DFT results

Within PBE0-D3(BJ)/SMD//B3LYP-D4 with 12 explicit outer waters, the aqueous equilibrium [SnF(OH)3(H2O)2] ⇌ [SnF(OH)4(H2O)]⁻ + H⁺ (remark: the same calculation in ωB97M-V/SMD missed its lab check; the method's mean absolute error on like measurements is 2.2 log units) is found to have a dissociation constant (pKa, 25 °C) of 1.6.